Computed values

| Formula | Space group | Case | Method | Result |
|---|---|---|---|---|
| PdSe₆Cl₂ | P2₁/c | Te_Cl defect, 25% Te substitution | PBEsol+DMFT | largest lasting moment of a d shell in the paramagnet 0.065 μB; largest instantaneous moment of a d shell 0.849 μB |
| manganese metal (Mn) | Pm3̄n | (1 1 1) surface, slab thickness = 5.4 Å | PBEsol+DMFT | largest lasting moment of a d shell in the paramagnet 3.475 μB; largest instantaneous moment of a d shell 3.648 μB |
| YMnB4 | Pbam | - | PBEsol+DMFT | largest lasting moment of a d shell in the paramagnet 0.696 μB; largest instantaneous moment of a d shell 1.968 μB |
| intermetallic CrPt₇ | Fm3̄m | - | PBEsol+DMFT | largest lasting moment of a d shell in the paramagnet 4.026 μB; largest instantaneous moment of a d shell 4.161 μB |
| intermetallic CoCu₂Al | C2/m | - | PBEsol+DMFT | largest lasting moment of a d shell in the paramagnet 0.415 μB; largest instantaneous moment of a d shell 1.405 μB; mass enhancement of the quasiparticles 1.671 |
| scandium nickel phosphide (ScNi₂P₂) | P3̄m1 | Nb_Sc defect, 1 of 6 replaced | PBEsol+DMFT | largest lasting moment of a d shell in the paramagnet 0.121 μB; largest instantaneous moment of a d shell 1.735 μB |
| intermetallic YNi₂In | R3̄m | - | PBEsol+DMFT | largest lasting moment of a d shell in the paramagnet 0.066 μB; largest instantaneous moment of a d shell 0.976 μB; mass enhancement of the quasiparticles 1.236 |
| indium chromium nickel selenide (InCr₄NiSe₈) | F4̄3m | - | PBEsol+DMFT | largest lasting moment of a d shell in the paramagnet 3.166 μB; largest instantaneous moment of a d shell 3.395 μB |